First-principles data

KNaAg2Te2 (P-3m1) | MACE-MPA-0 (machine-learned potential) | shear modulus (Hill average) 12.82 GPa | Young's modulus (Hill average) 33.01 GPa | elastic constant C11 64.95 GPa | elastic constant C12 30.10 GPa | elastic constant C13 13.65 GPa | elastic constant C33 24.55 GPa
rhombohedral YZnAsO (R-3m) | MACE-MPA-0 (machine-learned potential) | shear modulus (Hill average) 43.51 GPa | Young's modulus (Hill average) 112.1 GPa | elastic constant C11 145.0 GPa | elastic constant C12 64.34 GPa | elastic constant C13 52.60 GPa | elastic constant C33 165.6 GPa
AuInSn2 (P4mm) | PET-OMAD-S (machine-learned potential) | shear modulus (Hill average) 5.87 GPa | Young's modulus (Hill average) 17.07 GPa | elastic constant C11 75.64 GPa | elastic constant C12 59.15 GPa | elastic constant C13 53.04 GPa | elastic constant C33 69.44 GPa
triclinic Sc$_{2}$InAuO$_{6}$ (P-1) | PBEsol | shear modulus (Hill average) 70.25 GPa | Young's modulus (Hill average) 185.6 GPa | highest zone-centre vibration of the computed cell 654.2 cm⁻¹ | energy of mixing from Sc3AuO6 and In3AuO6 in the P-1 structure 4.292 meV/atom | Poisson's ratio (Hill average) 0.321 | longitudinal speed of sound in a polycrystal 6.123 km/s
AgGaGeSeS3 (P1, no. 1) | PET-OMat-S+D3(BJ) (machine-learned potential) | shear modulus (Hill average) 18.26 GPa | Young's modulus (Hill average) 47.27 GPa | Poisson's ratio (Hill average) 0.294 | longitudinal speed of sound in a polycrystal 3.766 km/s | transverse speed of sound in a polycrystal 2.033 km/s | elastic Debye temperature 238.1 K
orthorhombic ordered Hg$_{0.6}$Zn$_{0.4}$Se$_{0.4}$Te$_{0.6}$ (Imm2) | Stillinger-Weber (force field) | shear modulus (Hill average) 16.18 GPa | Young's modulus (Hill average) 43.70 GPa | Poisson's ratio (Hill average) 0.351 | longitudinal speed of sound in a polycrystal 3.103 km/s | transverse speed of sound in a polycrystal 1.488 km/s | elastic Debye temperature 162.3 K
WNbMo4 (P-3m1) | PET-OMat-S (machine-learned potential) | shear modulus (Hill average) 104.6 GPa | Young's modulus (Hill average) 274.7 GPa | elastic constant C11 377.9 GPa | elastic constant C12 170.1 GPa | elastic constant C13 187.1 GPa | elastic constant C33 357.2 GPa
orthorhombic Ga$_{5}$Sb$_{3}$Te$_{3}$ (Pmm2) | PBEsol | shear modulus (Hill average) 20.95 GPa | Young's modulus (Hill average) 52.63 GPa | Poisson's ratio (Hill average) 0.257 | longitudinal speed of sound in a polycrystal 3.393 km/s | transverse speed of sound in a polycrystal 1.942 km/s | elastic Debye temperature 207.2 K
Pt3Mg2Cu (P-3m1) | MACE-MPA-0 (machine-learned potential) | shear modulus (Hill average) 46.58 GPa | Young's modulus (Hill average) 125.8 GPa | elastic constant C11 211.6 GPa | elastic constant C12 98.19 GPa | elastic constant C13 100.5 GPa | elastic constant C33 247.5 GPa
triclinic GaAlTeSSe (P1) | MACE-MPA-0 (machine-learned potential) | shear modulus (Hill average) 19.12 GPa | Young's modulus (Hill average) 47.95 GPa | highest zone-centre vibration of the computed cell 441.2 cm⁻¹ | energy of mixing from GaAlS2Se and GaAlTe2Se in the Cm structure 16.20 meV/atom | Poisson's ratio (Hill average) 0.254 | longitudinal speed of sound in a polycrystal 3.757 km/s
Sn4HgPbS2Te4 (Cm) | PBEsol | shear modulus (Hill average) 14.93 GPa | Young's modulus (Hill average) 37.70 GPa | Poisson's ratio (Hill average) 0.262 | longitudinal speed of sound in a polycrystal 2.586 km/s | transverse speed of sound in a polycrystal 1.468 km/s
tetragonal AgNi$_{2}$Ga (P4/mmm) | PET-OMat-S (machine-learned potential) | shear modulus (Hill average) 60.46 GPa | Young's modulus (Hill average) 159.0 GPa | elastic constant C11 214.7 GPa | elastic constant C12 90.49 GPa | elastic constant C13 123.6 GPa | elastic constant C33 186.0 GPa
tetragonal ZrRh$_{2}$Au (P4/mmm) | PET-OMat-S (machine-learned potential) | shear modulus (Hill average) 90.59 GPa | Young's modulus (Hill average) 233.8 GPa | elastic constant C11 270.9 GPa | elastic constant C12 143.2 GPa | elastic constant C13 141.8 GPa | elastic constant C33 275.2 GPa
monoclinic ordered MnS$_{0.25}$Se$_{0.75}$ (Cm) | MACE-MPA-0 (machine-learned potential) (remark: not the ground state) | shear modulus (Hill average) 13.04 GPa | Young's modulus (Hill average) 35.12 GPa | Poisson's ratio (Hill average) 0.346 | longitudinal speed of sound in a polycrystal 3.760 km/s | transverse speed of sound in a polycrystal 1.823 km/s | elastic Debye temperature 206.3 K
tetragonal Ti$_{2}$AlCu (P4/mmm) | MACE-MPA-0 (machine-learned potential) (remark: doubtful: the cell is unstable against strain in DFT) | shear modulus (Hill average) 51.51 GPa | Young's modulus (Hill average) 134.8 GPa | elastic constant C11 150.1 GPa | elastic constant C12 90.19 GPa | elastic constant C13 103.3 GPa | elastic constant C33 167.4 GPa
orthorhombic ordered In$_{0.2}$Ga$_{0.2}$Al$_{0.6}$As (Imm2) | PET-MAD-S 1.6 (machine-learned potential) | shear modulus (Hill average) 36.57 GPa | Young's modulus (Hill average) 92.44 GPa | Poisson's ratio (Hill average) 0.264 | Vickers hardness (empirical estimate) 5.522 GPa | longitudinal speed of sound in a polycrystal 5.066 km/s | transverse speed of sound in a polycrystal 2.869 km/s
monoclinic Hg$_{2}$ZnSTe$_{2}$ (Cm) | PET-MAD-S 1.6 (machine-learned potential) | shear modulus (Hill average) 16.92 GPa | Young's modulus (Hill average) 45.26 GPa | Poisson's ratio (Hill average) 0.338 | longitudinal speed of sound in a polycrystal 3.133 km/s | transverse speed of sound in a polycrystal 1.550 km/s | elastic Debye temperature 167.4 K
chalcopyrite magnesium germanium phosphide | PBEsol | shear modulus (Hill average) 30.29 GPa | Young's modulus (Hill average) 79.23 GPa | elastic constant C11 106.0 GPa | elastic constant C12 51.08 GPa | elastic constant C13 57.68 GPa | elastic constant C33 78.62 GPa
rhombohedral PdCo$_{3}$Si$_{4}$ (R3) | PET-OMAD-S (machine-learned potential) | shear modulus (Hill average) 90.02 GPa | Young's modulus (Hill average) 236.9 GPa | elastic constant C11 335.7 GPa | elastic constant C12 150.1 GPa | elastic constant C13 151.4 GPa | elastic constant C33 352.2 GPa
rhombohedral CuZr$_{2}$N (R-3m) | PET-OMat-S (machine-learned potential) | shear modulus (Hill average) 63.38 GPa | Young's modulus (Hill average) 163.9 GPa | elastic constant C11 252.0 GPa | elastic constant C12 89.24 GPa | elastic constant C13 98.85 GPa | elastic constant C33 148.5 GPa
rhombohedral ordered In$_{0.4}$Al$_{0.6}$As$_{0.2}$Sb$_{0.8}$ (R3m) | PET-OMAD-S (machine-learned potential) | shear modulus (Hill average) 24.71 GPa | Young's modulus (Hill average) 63.33 GPa | elastic constant C11 85.05 GPa | elastic constant C12 31.51 GPa | elastic constant C13 26.33 GPa | elastic constant C33 96.15 GPa
tetragonal Cs$_{2}$PtF$_{4}$Cl$_{2}$ (I4/mmm) | PET-MAD-S 1.6+D3(BJ) (machine-learned potential) | shear modulus (Hill average) 10.73 GPa | Young's modulus (Hill average) 27.13 GPa | elastic constant C11 47.69 GPa | elastic constant C12 11.88 GPa | elastic constant C13 7.85 GPa | elastic constant C33 28.69 GPa
cubic ordered Mg$_{0.25}$Cd$_{0.75}$O (P-43m) | r2SCAN | shear modulus (Hill average) 22.78 GPa | Young's modulus (Hill average) 64.01 GPa | elastic constant C11 125.8 GPa | elastic constant C12 105.4 GPa | elastic constant C44 38.70 GPa
Nb2WMo9 (Immm) | PET-OMAD-S (machine-learned potential) | shear modulus (Hill average) 87.53 GPa | Young's modulus (Hill average) 234.7 GPa | highest zone-centre vibration of the computed cell 257.1 cm⁻¹ | energy of mixing from NbMo3 and WMo3 in the Immm structure -3.523 meV/atom | Poisson's ratio (Hill average) 0.341 | longitudinal speed of sound in a polycrystal 5.768 km/s
hexagonal HfZrZn (P6$_{3}$/mmc) | PET-OMat-S (machine-learned potential) | shear modulus (Hill average) 41.07 GPa | Young's modulus (Hill average) 107.6 GPa | elastic constant C11 154.8 GPa | elastic constant C12 92.80 GPa | elastic constant C13 54.18 GPa | elastic constant C33 145.5 GPa
orthorhombic CoRh$_{2}$Ni$_{3}$Zn$_{6}$ (Immm) | MACE-MPA-0 (machine-learned potential) | shear modulus (Hill average) 50.38 GPa | Young's modulus (Hill average) 136.2 GPa | highest zone-centre vibration of the computed cell 239.9 cm⁻¹ | energy of mixing from RhNiZn2 and CoNiZn2 in the Fm-3m structure 2.652 meV/atom | Poisson's ratio (Hill average) 0.352 | longitudinal speed of sound in a polycrystal 4.939 km/s
BaSnWO6 (#149) | PBEsol | shear modulus (Hill average) 34.79 GPa | Young's modulus (Hill average) 92.13 GPa | elastic constant C11 193.2 GPa | elastic constant C12 105.2 GPa | elastic constant C13 48.90 GPa
tetragonal SrPdGa$_{3}$ (I4mm) | PET-OMat-S (machine-learned potential) | shear modulus (Hill average) 23.87 GPa | Young's modulus (Hill average) 63.47 GPa | elastic constant C11 94.99 GPa | elastic constant C12 33.37 GPa | elastic constant C13 51.58 GPa | elastic constant C33 99.37 GPa
Cd3Hg2Zn3S8 (P3m1) | Stillinger-Weber (force field) | shear modulus (Hill average) 34.58 GPa | Young's modulus (Hill average) 90.39 GPa | elastic constant C11 129.8 GPa | elastic constant C12 54.12 GPa | elastic constant C13 50.94 GPa | elastic constant C33 130.6 GPa
trigonal ordered Zn$_{0.5}$Hg$_{0.5}$Se (P3m1) | Stillinger-Weber (force field) | shear modulus (Hill average) 22.98 GPa | Young's modulus (Hill average) 61.04 GPa | elastic constant C11 100.1 GPa | elastic constant C12 47.08 GPa | elastic constant C13 38.75 GPa | elastic constant C33 86.86 GPa
tetragonal ordered Ba$_{0.5}$Sr$_{0.5}$F$_{2}$ (P4/mmm) | SevenNet-l3i5 (machine-learned potential) | shear modulus (Hill average) 28.79 GPa | Young's modulus (Hill average) 74.93 GPa | elastic constant C11 99.03 GPa | elastic constant C12 43.70 GPa | elastic constant C13 42.86 GPa | elastic constant C33 109.0 GPa
monoclinic HfSnS$_{3}$Se (Pm) | rVV10 | shear modulus (Hill average) 17.85 GPa | Young's modulus (Hill average) 45.78 GPa | Poisson's ratio (Hill average) 0.282